r²SCAN gives the (010) facet of orthorhombic magnesium cadmium oxide (Mg3CdO4) (space group Pmn2_1) (MgCdO termination above O) an occupied surface-state energy relative to the VBM of 0.42 eV and a mean of the two principal surface stresses (tension positive) of -1.0 N/m.
r²SCAN gives rhombohedral LiS2Sb(4-1-32) (space group R-3) (a half-occupied layer of Li6Sb6S10 termination above S) an occupied surface-state energy relative to the VBM of 0.65 eV, an unoccupied surface-state depth (E_c − E_ss) of 0.60 eV and a mean of the two principal surface stresses (tension positive) of -0.1 N/m.
r²SCAN gives the (001) facet of monoclinic barium ruthenium oxide (BaRuO4) (space group P2_1/c) (a half-occupied layer of O termination above Ba) an occupied surface-state energy relative to the VBM of 0.50 eV, an unoccupied surface-state depth (E_c − E_ss) of 0.11 eV and a mean of the two principal surface stresses (tension positive) of 0.5 N/m.
r²SCAN predicts that the (110) facet of orthorhombic calcium platinum oxide (Ca2PtO4) (space group Pbam) (Ca termination above O) has an occupied surface-state energy relative to the VBM of 0.31 eV, an unoccupied surface-state depth (E_c − E_ss) of 0.14 eV and a mean of the two principal surface stresses (tension positive) of 0.3 N/m.
r²SCAN gives the (01-12) surface of LiSbF6 (space group R-3) (ending in F over 2 F) an occupied surface-state energy relative to the VBM of 0.32 eV and a mean of the two principal surface stresses (tension positive) of 0.2 N/m.
r²SCAN+rVV10 predicts that the (100) surface of InAl3Sb4 (space group P-43m) (ending in half a plane of InAl over 2 Sb) has an occupied surface-state energy relative to the VBM of 0.12 eV, an unoccupied surface-state depth (E_c − E_ss) of 0.52 eV and a mean of the two principal surface stresses (tension positive) of 1.3 N/m.
r²SCAN+U predicts that the (11-20) surface of TiTa3O6 (space group R-3) (ending in O over O (out of TaO2), TaO (out of TaO2) and TaO) has an occupied surface-state energy relative to the VBM of 0.15 eV and a mean of the two principal surface stresses (tension positive) of -0.3 N/m.
r²SCAN+U predicts that double perovskite Ba2CoO6W(111) (a half-occupied layer of Co termination above BaO3) has an occupied surface-state energy relative to the VBM of 0.13 eV, an unoccupied surface-state depth (E_c − E_ss) of 0.25 eV and a mean of the two principal surface stresses (tension positive) of -0.7 N/m.